Calculated properties

With SevenNet-l3i5 (machine-learned potential), we obtain for ScAl3N4 (space group P-43m, #215) a volume of 12 Å³/atom.